DFT results

| compound | symmetry | case | functional | remark | Em(V_Mg) along the lowest-barrier path (HSE06) [eV] |
|---|---|---|---|---|---|
| monoclinic CaCl4Mg | P2/m, #10 | ion: Mg, by: vacancy, directions: 1 | a search for hops corrected in HSE06 (with a learned potential, which alone relaxed some or all structures) | here with no correction for the supercell's size | 0.80 |
| cubic Mg3O4V | Pm-3m, #221 | ion: Mg, by: vacancy, directions: 1 | a search for hops corrected in HSE06 (with a learned potential, which alone relaxed some or all structures) | - | 1.78 |
| trigonal Cl6MgZr | P-31c, #163 | - | a search for hops corrected in HSE06 (with a learned potential, which alone relaxed some or all structures) | - | 0.88 |
| hexagonal Mg16S3Se13 | P63/mmc, #194 | ion: Mg, by: vacancy, directions: 1 | a search for hops corrected in HSE06 (with a learned potential, which alone relaxed some or all structures) | - | 0.16 |